## SnCd$_{4}$Ge$_{2}$SiAs$_{8}$ (P1)
r²SCAN+rVV10 results
energy of formation: -0.16 eV/atom

## Ca$_{2}$Sr$_{2}$Li$_{2}$Ge$_{2}$Te$_{4}$Se$_{3}$ (R$\bar{3}$m)
HSE06 results
theoretical band gap: 0.00 eV